{"compound": "ScGa2RhO6", "space_group": "P-1", "method": "HSE06", "a-axis lattice thermal conductivity at room temperature (BTE, HSE06) [W m-1 K-1]": 21.40, "lattice thermal conductivity κb at room temperature from HSE06 BTE calculations [W m-1 K-1]": 32.43, "HSE06 lattice thermal conductivity κ_lat in the c direction at room temperature from the phonon Boltzmann equation [W m-1 K-1]": 23.47, "mean free path above which phonons carry half of the heat at room temperature (Boltzmann transport, HSE06) [nm]": 149.8, "isotopically pure mean κL at room temperature (HSE06, BTE) [W m-1 K-1]": 26.13, "relative contribution of four-phonon processes to the scattering of heat-carrying modes at room temperature, from the Boltzmann transport equation with HSE06 [%]": 3.3}
{"compound": "ZnAlON", "space_group": "Pna21", "method": "HSE06", "a-axis lattice thermal conductivity at room temperature (BTE, HSE06) [W m-1 K-1]": 15.03, "lattice thermal conductivity κb at room temperature from HSE06 BTE calculations [W m-1 K-1]": 15.72, "HSE06 lattice thermal conductivity κ_lat in the c direction at room temperature from the phonon Boltzmann equation [W m-1 K-1]": 19.76, "mean free path above which phonons carry half of the heat at room temperature (Boltzmann transport, HSE06) [nm]": 206.3, "isotopically pure mean κL at room temperature (HSE06, BTE) [W m-1 K-1]": 17.15, "relative contribution of four-phonon processes to the scattering of heat-carrying modes at room temperature, from the Boltzmann transport equation with HSE06 [%]": 7.6}
{"compound": "AlVO4 (aluminum orthovanadate)", "space_group": "P-1", "method": "HSE06", "a-axis lattice thermal conductivity at room temperature (BTE, HSE06) [W m-1 K-1]": 9.27, "lattice thermal conductivity κb at room temperature from HSE06 BTE calculations [W m-1 K-1]": 8.49, "HSE06 lattice thermal conductivity κ_lat in the c direction at room temperature from the phonon Boltzmann equation [W m-1 K-1]": 7.43, "mean free path above which phonons carry half of the heat at room temperature (Boltzmann transport, HSE06) [nm]": 70.4, "isotopically pure mean κL at room temperature (HSE06, BTE) [W m-1 K-1]": 8.44, "relative contribution of four-phonon processes to the scattering of heat-carrying modes at room temperature, from the Boltzmann transport equation with HSE06 [%]": 6.3}
{"compound": "Cu2BeSnS4", "space_group": "I-42m", "method": "HSE06", "a-axis lattice thermal conductivity at room temperature (BTE, HSE06) [W m-1 K-1]": 7.20, "lattice thermal conductivity κb at room temperature from HSE06 BTE calculations [W m-1 K-1]": 7.20, "HSE06 lattice thermal conductivity κ_lat in the c direction at room temperature from the phonon Boltzmann equation [W m-1 K-1]": 6.75, "mean free path above which phonons carry half of the heat at room temperature (Boltzmann transport, HSE06) [nm]": 129.5, "isotopically pure mean κL at room temperature (HSE06, BTE) [W m-1 K-1]": 7.14, "relative contribution of four-phonon processes to the scattering of heat-carrying modes at room temperature, from the Boltzmann transport equation with HSE06 [%]": 13.0}